HSE06-D3(BJ)//r²SCAN+rVV10 with a CCSD(T) cluster correction gives the etch step (*O)2SiF2 + HF(g) + NH3(g) → (*O)SiF3 + *OH + NH3(g) (HF breaking the Si-O back bond, with NH3 as the proton's relay; once the site has reacted with 1 HF) on α-quartz SiO2 (10-10) slab, vicinal silanol coverage 7.6 nm⁻² (in-plane cell area of 1.31 nm²) (remark: r2SCAN+rVV10 missed its lab check on barriers; a lower path may exist) a transition-state energy minus the sum of the isolated reactant energies of -0.37 eV and a back-reaction barrier from an intermediate of 0.15 eV. r²SCAN on r²SCAN+rVV10 geometries predicts that the reaction B-N + CH3OH → B-OCH3 + H-N of one molecule with one B-N bond in a-SiBCN containing 8 at.% H (Si28B24N54C8H10 cell) (representative site, bond length 1.44 Å, first shell of attacked B: 2 N + 1 C, first shell of leaving N: 2 B + 1 Si at 117° and 121° to the bond) (remark: barely checked against measurements; the glass is a bond-switching model; this glass's gap and easiest reactions may be those of defects; probably about 0.2 eV too low, to judge by coupled cluster on molecules; the attacked bond doesn't fully break; counted from a lower form of the glass) has a TS energy (relative to the isolated molecule and bare glass) of 1.60 eV.